Computed values

One impact of a neutral 25 eV Xe atom on bare monoclinic HfO2(-111) slab (incident along the normal, aimed at a point 0.1 Å from the highest Hf atom, on a line that passes 1.69 Å from O at the top and 0.10 Å from Hf 0.9 Å below the top, slab at 0 K, depths below the host's highest atom, negative above it) was studied in r2SCAN molecular dynamics (remark: the total energy wasn't well conserved; one trajectory, not a mean), where its E_k(slab) after 73.1 fs equals 16.46 eV, its E_k(slab) after 107.8 fs equals 10.80 eV, its E_k(slab) after 140.1 fs equals 6.74 eV, its E_k(slab) after 171.7 fs equals 6.04 eV, its E_k(slab) after 213.7 fs equals 7.35 eV and its E_k(slab) after 465.7 fs equals 7.38 eV.
Within PBEsol on HSE06 geometries, the Zr–F complex (Zr_In–F_i) in bixbyite In2O3 (charge +1, spin 1/2, on the In site with 6 O at a mean 2.19 Å, about C1 symmetry, nucleus: Zr with 6 O at 2.08 to 2.19 Å and 1 F at 2.09 Å, part of the defect, 2.14 Å from the atom with the most spin) (remark: a lower, rearranged state exists) is found to have a C_Q(⁹¹Zr) of 29.8 MHz and a Voronoi spin population of the atom of -0.011 electrons.
One H2 molecule in vitreous Y2Si2O7 (at one cell's lowest site, centred 2.49 Å from the nearest atom of the undisturbed glass, closest contact H to O 2.18 Å) was studied in rev-vdW-DF2 on r2SCAN+rVV10 geometries (remark: not checked against measurements; a learned potential made the glass), where its solution energy E_sol (gas-phase reference, negative = bound) equals -0.05 eV.
a freestanding (111)-oriented HfO2 thin film 6 cation layers thick, cut from the ferroelectric orthorhombic Pca2_1 phase (polar axis c, with 1 × (OH⁻ added on the positive face and H⁺ added on the negative face), doped with 1 Ti for Hf per 45 Å² cell, dopants in the middle layers) was studied in one-shot HSE06 on r2SCAN+rVV10 orbitals and geometries (remark: not checked against measurements), where its dissolution energy of rutile TiO2 with displaced host cations forming monoclinic HfO2 equals 0.461 eV per Ti.
Within HISS, C on Ga's site with added H near the interface of Si3N4 on the polar faces of GaN (0.5 Å into the GaN from interface 1, the Ga face, (0001), of GaN against Si3N4) (remark: one site in one model; includes a wider rearrangement of the stack; not checked against measurements) is found to have a hydrogen binding energy (positive when bound, relative to the free atom) for a charge-conserving reaction at q = +1 of 3.19 eV, a hydrogen binding energy (positive when bound, relative to the free atom) for a charge-conserving reaction at q = 0 of 3.90 eV, a hydrogen binding energy (positive when bound, relative to the free atom) for a charge-conserving reaction at q = -1 of 3.15 eV, a hydrogen binding energy (positive when bound, relative to the free atom) for a charge-conserving reaction at q = -2 of 3.51 eV and a H binding energy relative to the gas-phase atom (positive when bound, electron chemical potential at the GaN CBM) of 3.19 eV.
Within optB88-vdW on rev-vdW-DF2 geometries, an ordered monolayer of the amine C6H7N (R-NH2 → RNH2*, R = phenyl) on bare Al(111) (3.63 molecules per nm², 1 per cell) (remark: not checked against measurements; noisy by about 0.05 eV) is found to have a substrate workfunction (WF) before SAM deposition of 4.23 eV.
Within RPBE ΔSCF on r2SCAN+rVV10 geometries, a C atom (bonded to H and 2 C, and to 2 Ru of the surface) of intact adsorbed Mo(C6H6)2 on clean Ru(0001) surface (coverage 0.99 per nm²) (remark: its lab check passed, but had no case like this; partly dissociated, with a bond stretched by over 18%; at best metastable, as a reacted form is lower) is found to have an E_B(C 1s) (E_F = 0, calibrated to one experimental line) of 284.67 eV.
A Ga atom (bonded to 4 O; 3.81 Å from the defect) at an O vacancy holding two H (charge 0; as two H on metals; the missing O was bonded to 3 Ga; nearest metals Ga at 1.9 Å, Ga at 2.0 Å, Ga at 2.1 Å, Ga at 3.7 Å and Ga at 3.9 Å) in amorphous In-Ga oxide (In:Ga = 1:5) was studied in r²SCAN (remark: not checked against measurements; a learned potential made the glass; with the core hole its sign may differ), where its initial-state contribution to the Ga 1s binding energy shift from the average over Ga atoms in the defect-free film equals -0.24 eV and its initial-state chemical shift of the Ga 1s XPS binding energy from the same atom's defect-free value equals 0.06 eV.